DFT (PBE) run on Ge3Si (space group #156), neutral germanium vacancy (V_{Ge}) (site 5 of 6), 32-atom cell, Ge-rich (remark: doubtful) finished: formation energy = 2.2 eV
DFT (PBEsol) run on Hf2ZrSn3Se12, sheet finished: density of states within about 0.4 eV of the Fermi level = 0.223 states/eV per atom
r²SCAN+rVV10 run on NbWMoS6 (space group Cm), sheet, 2 layers finished: density of states within about 0.2 eV of the Fermi level = 0.322 states/eV per atom
r²SCAN+rVV10 run on In3NP2 (space group #156) (remark: doubtful: it includes the strain energy of another functional's geometry) finished: formation energy = -0.1 eV per atom
DFT (PBEsol) run on Hg4TeS3 (space group #215) finished: transverse speed of sound in a polycrystal = 1.339 km/s, elastic Debye temperature = 148.8 K
DFT (PBEsol) run on beta-Nb2N, neutral native niobium interstitial (Nb_{i}), 27-atom cell, N-rich finished: formation energy = 9.8 eV
DFT (PBEsol) run on intermetallic AuCu2Sn (space group #63), (010)-oriented surface, 9.6 Å film finished: computed band gap = 0.0 eV
DFT (PBE) run on cesium cadmium mercury fluoride (Cs2CdHgF6) (space group #225), neutral cesium vacancy (V_{Cs}), 30-atom cell, from the pure elements finished: formation energy = 5.5 eV
r2SCAN meta-GGA run on body-centered cubic Au, (110)-oriented surface, 11.5 Å film finished: work function = 5.1 eV; vs measured: Au (fcc, Fm-3m): work function 5.2 eV (single crystal, (110) face)
PBE+D3(BJ) run on beta-cristobalite SiO2 (space group #122), (110)-oriented surface, 5.3 Å film finished: electron affinity = 3.3 eV; vs measured: SiO2 (amorphous): electron affinity 0.9 eV (300 K, approximate)
PET-OMat-S (machine-learned potential) run on W2MoSi4Ge2 (space group C2) finished: formation energy = -0.2 eV per atom
DFT (PBEsol) run on Ge2Si (space group #156), substitutional indium on the germanium site (In_{Ge}) (site 6 of 8), 3.12% In (remark: doubtful) finished: net spin moment of the cell = 0.331 μB, largest spin moment on one atom = 0.048 μB
rev-vdW-DF2 run on copper tin oxide (CuSn5O6) (space group #99), substitutional gallium on the tin site (Ga_{Sn}) (site 3 of 5), 20% Ga finished: mean distance from the doped site to its 4 nearest neighbours = 2.064 Å, change in volume per atom = -3.022 %
SCAN run on strontium boride (SrB6) (space group #221) (remark: doubtful: it includes the strain energy of another functional's geometry) finished: formation energy = -0.5 eV per atom; vs measured: formation enthalpy -50.4 kcal/mol (298 K)
r2SCAN meta-GGA run on strontium hydride (SrH2) (space group #225), neutral hydrogen vacancy (V_{H}), 24-atom cell (remark: doubtful: the moment doesn't fit the electron count, so bands are partly filled on this k-mesh) finished: computed widest gap near the Fermi level = 1.757 eV, computed gap between filled and empty levels = 0.000 eV
DFT-LDA run on lanthanum yttrium oxide (La3YO6) (space group #8), neutral lanthanum vacancy (V_{La}) (site 2 of 3), 30-atom cell finished: mean outward shift of the defect site's first shell of neighbours = 0.286 Å, largest shift of a host atom = 0.889 Å